First-principles data

compound  space group  system  functional  remark  magnetization M [Bohr magnetons per atom]
Sr2MnNbO6  Fm-3m  starting from the Fm-3m structure  DFT (PBEsol)  -  0.20
Fe3Pd3Pt2  Pmmm  on the lattice of Fe3Pd3Ni2  TPSS  -  1.28
MnCo4Al2Cd  Pmmm  lattice fixed to that of MnCo4Al2In  hybrid DFT (HSE06)  -  1.26
UAu2  Cmmm  -  PBEsol+SOC  -  0.00
MoCoPt2  P4/mmm  -  v2-sregTM  -  0.55
Rh3Co5  I-4m2  lattice fixed to that of Rh3Ir5  rMS-RPBEl  -  1.61
MgMnSe2  P-4m2  -  PBEsol+SOC  -  1.25
NaMnAsO4  I-4  up-up-down spin configuration  MS-PBEl  -  0.24
CaCoNiSi2  I-4  -  PBEsol+SOC  -  0.03
CaInVF6  P312  +2% [0001] uniaxial strain, lateral dimensions fixed  hybrid DFT (HSE06)  -  0.22
HfFe5  F-43m  +2% equibiaxial strain in (001), other strain components zero  WC  -  1.71
LaCo2Ga  P6_3/mmc  -  PBEsol+SOC  -  0.30
Cr2ZrTi2CO4  Imm2  lattice fixed to that of Cr2ZrTi2CN4  MS-PBEl  doubtful  0.59
CrAsSiO  Pmmn  spins parallel  PBEsol+SOC  -  0.94
Nb3Mo2Co  Cmmm  -  DFT (PBEsol)  -  0.12
Fe3PtPd4  Pmmm  -  AM05  -  1.33
Fe6In2SnPb3  Imm2  at 9 GPa  optB86b-vdW  not the ground state  0.89
Mn6Si3Ge  R3m  at 6 GPa  SOGGA  -  0.58
BaSrScFeO6  F-43m  lattice fixed to that of BaSrLaFeO6  DFT (PBEsol)  -  0.30
CoPd4Ni2Cu  P4mm  ε_biax = +2% in the (001) plane  DFT (PBEsol)  doubtful: the k-mesh, or the interpolation on it, may be too coarse  0.58
Pd9NiAg2  P4/mmm  -3% equibiaxial strain in (001), other strain components zero  DFT (PBEsol)  doubtful: the k-mesh, or the interpolation on it, may be too coarse  0.11
BaFePtP2  F222  -4.5% axial strain in the [110] direction  hybrid DFT (HSE06)  doubtful: it relaxed to a cell whose proportions differ from the given one's by over 8%  0.00
Ba2IrCoCd4  Amm2  -  MS1  -  0.20
BaFeSb2O6  R3  -  HSE12s  -  0.40
MnFe2PtNi2  Pmmm  -  DFT (r2SCAN)  -  1.87
Mo2InGaO8  Imm2  under 7.5 GPa  LAK  -  0.17
Co6BSn2  P-62m  -  MVS  -  0.85
Ti3NbRu3Co  P4mm  -  DFT (PBEsol)  -  0.18
Pb4Fe3O8Cl  P4/mmm  under 3 GPa  SCAN  -  0.92
HfVPb3S10  P3m1  -  r²SCAN+D3(BJ)  -  0.07
CrWNi10  Cm  -  hybrid DFT (HSE06)  doubtful  0.86
WNi7  Fm-3m  -  PBEsol+SOC  -  0.07